Computed values

At the PET-MAD-S 1.6+D3(BJ) (machine-learned potential) level, La2S2HF (No. 59) shows an energy relative to the P-6m2 order of -3.236 meV/atom. At the HSE06 level, Li2Ba2AsBi (No. 51) shows an energy relative to the P-6m2 order of 1.226 meV/atom. At the optB88-vdW level, HfTi3Sn2 (No. 164) (P-3m1 ordered phase, 43% dissimilar pairs) (remark: doubtful: it includes the strain energy of another functional's geometry) shows an energy relative to the P-6m2 order of -6.056 meV/atom. According to HSE06, YRu3AlSn (No. 194) (remark: doubtful: it includes the strain energy of another functional's geometry) has an energy relative to the P-6m2 order of 19.14 meV/atom. At the MACE-MPA-0 (machine-learned potential) level, Ni3In2Bi (No. 191) (P6/mmm ordered phase, 67% dissimilar pairs) (remark: doubtful: a label or description may not fit the structure that was computed) shows an energy relative to the P-6m2 order of -3.044 meV/atom. According to SCAN+rVV10, La2Pt8NiPd (No. 194) (remark: doubtful: it includes the strain energy of another functional's geometry) has an energy relative to the P-6m2 order of -0.198 meV/atom. According to PET-OMat-S (machine-learned potential), Cr2CN (Pmmn) has an energy relative to the P-6m2 order of 6.901 meV/atom. At the rev-vdW-DF2 level, LuScH2Br4 (No. 174) shows an energy relative to the P-6m2 order of -1.680 meV/atom. At the r2SCAN level, Na2AgAuTe2 (No. 40) shows an energy relative to the P-6m2 order of 4.246 meV/atom. According to TPSS, HfNbCS (No. 164) (remark: doubtful: it includes the strain energy of another functional's geometry) has an energy relative to the P-6m2 order of 3.472 meV/atom. At the LDA level, Mg4Pd2GaAl (P-6) (remark: doubtful: it includes the strain energy of another functional's geometry) shows an energy relative to the P-6m2 order of -1.620 meV/atom. According to HSE06, Zr4AlIn (No. 51) (remark: doubtful: it includes the strain energy of another functional's geometry) has an energy relative to the P-6m2 order of -0.305 meV/atom.